Simulation summary

Calculations on CuZr2Ge4 (space group Cmcm) with r2SCAN yield an rms displacement of Zr along the a axis at 298 K of 0.062 Å, a root-mean-square displacement of zirconium atoms along b at 298 K of 0.063 Å, a root-mean-square displacement of zirconium along the c axis at 298 K of 0.062 Å, an rms displacement of Cu along the a axis at 298 K of 0.081 Å, a root-mean-square displacement of copper atoms along b at 298 K of 0.083 Å and a root-mean-square displacement of copper along the c axis at 298 K of 0.081 Å. Calculations on Zn2La (space group Imma) with r2SCAN yield an rms displacement of La along the a axis at 298 K of 0.105 Å, a root-mean-square displacement of lanthanum atoms along b at 298 K of 0.110 Å, a root-mean-square displacement of lanthanum along the c axis at 298 K of 0.117 Å, an rms displacement of Zn along the a axis at 298 K of 0.107 Å, a root-mean-square displacement of zinc atoms along b at 298 K of 0.120 Å and a root-mean-square displacement of zinc along the c axis at 298 K of 0.109 Å. Calculations on MnKPO3F3 (space group P2_1/c) with r2SCAN+U yield an rms displacement of F along the a axis at 298 K of 0.132 Å, a root-mean-square displacement of fluorine atoms along b at 298 K of 0.117 Å and a root-mean-square displacement of fluorine along the c axis at 298 K of 0.118 Å. With r2SCAN, we obtain for Mg4CuO5 (space group C2/m) an rms displacement of O along the a axis at 298 K of 0.066 Å, a root-mean-square displacement of oxygen atoms along b at 298 K of 0.065 Å and a root-mean-square displacement of oxygen along the c axis at 298 K of 0.068 Å.